compound  case  theory  largest local spin magnetic moment μ_spin [μ_B]
MnNiS4  isolated sheet  r2SCAN+rVV10  3.041